| Crystal | Method | Remark | Result |
|---|---|---|---|
| Σ5(310) boundary in molybdenum modeled in a 2-fold cell with an interstitial oxygen impurity at site 1 | r2SCAN (CP2K, on a learned potential's structure, mesh ang: 28, transmission mesh ang: 130) | - | specific resistance 0.916 fΩ m² |
| Al migration along the Si⁰–Si³⁺–O path at the Si(110)/SiO2 interface (model A, entry 34, Si–Si = 2.42 Å, Si–O–Si = 143°) | HSE06 | - | migration barrier 1.77 eV |
| carbon moving from the NH-substituted O site past Si⁴⁺ to O at the interface between Si(001) and SiO2 (model A, Si–O–Si angles of 148° and 148° around site 28) | HSE06 (CP2K, on relaxed structures, arrangements: 3, auxiliary basis: admm-tz2p, force limit: 0.02) | - | energy change in the hop 0.930 eV |
| wide sample 4 of the a-Ti0.50(Si,Ge)0.50/Si0.5Ge0.5 interface with the Ge atom at film site 6 replaced by P (coordination shell of 5 Ti, 1 Ge and 1 Si) | HSE06 (VASP, unrelaxed) | - | segregation energy from the bulk -1.04 eV; shift of the electron barrier -0.004 eV |
| P-for-Si substitution at plane 5, site 8 (4-fold coordinated by Si) in wide sample 1 of the a-Ti0.50Si0.50-on-Si contact | a tunnelling model on HSE06 + spin-orbit coupling | - | log10 of the contact resistivity in Ω cm² -9.48 |
| Si-site Sn at the junction of amorphous Mo0.33Si0.67 with Si (sample no. 2, layer 1, site no. 1, local environment: 1 Mo, 4 Si) | r2SCAN | - | volume added by the dopant 9.47 Å³; energy left once the dopant is taken out 0.0032 eV; volume change left once the dopant is taken out, in size 0.48 Å³ |
| O on Os(0001) exposed to 3 L O2 at 350 K | kinetic Monte Carlo on the mean of r2SCAN and BEEF-vdW | - | oxygen coverage 0.29 ML |
| substitutional In on Si site 1 of plane 4, with 4 Si nearest neighbors, in sample 11 of an amorphous Ti0.50Si0.50 contact to Si | r2SCAN | - | volume added by the dopant 7.23 Å³; energy left once the dopant is taken out 0.00054 eV; volume change left once the dopant is taken out, in size 0.19 Å³ |
| Si-site B at the junction of amorphous Co0.50Si0.50 with Si (sample no. 4, layer 1, site no. 3, local environment: 3 Co, 2 Si) | HSE06 (VASP, unrelaxed, k points: 4) | - | segregation energy from the bulk -0.59 eV; shift of the electron barrier 0.08 eV |
| carbon impurity in a cavity of the amorphous Hf0.50Si0.50 overlayer at its contact with the silicon substrate (site 2, neighbouring 3 Hf and 4 Si, sample 3) | HSE06 + spin-orbit coupling | the film changed | segregation energy from the bulk -0.36 eV; shift of the electron barrier 0.189 eV |
| a Σ9(114) grain boundary in Mo | r2SCAN | - | boundary energy 2.112 J/m²; excess volume 0.292 Å |
| boron dopant replacing germanium at site 3 of atomic plane 3 (coordinated by 2 Ge and 2 Si) at the interface between Si0.5Ge0.5 and amorphous Ti0.50(Si,Ge)0.50, sample 3 | a tunnelling model on HSE06 + spin-orbit coupling | - | log10 of the contact resistivity in Ω cm² -9.21 |
| Σ19(331) GB of Rh with S_i (site 1) + N_Rh (loose site) | r2SCAN (our DFT code, on a learned potential's structure, coarse mesh) | - | segregation energy per defect -0.99 eV |
| Si-site B at the junction of amorphous Ti0.50Si0.50 with Si (sample no. 11, layer 2, site no. 1, local environment: 1 Ti, 4 Si) | r2SCAN (VASP, relaxed) | - | segregation energy from the bulk -0.41 eV; shift of the electron barrier 0.06 eV; volume added by the dopant -15.5 Å³ |
| oxygen on Ti(0001), after 36.5 L of O2 at 300 K | the mean of r2SCAN and BEEF-vdW | a bulk oxide is more stable | adsorption energy of the last O atoms -4.48 eV; mean O adsorption energy -5.54 eV |
| O-covered Pd(111) under a strain of +4% | r2SCAN (our DFT code, four layers) | - | O adsorption energy at 1/4 ML -1.71 eV; upright O vibration at 1/4 ML 409 cm⁻¹ |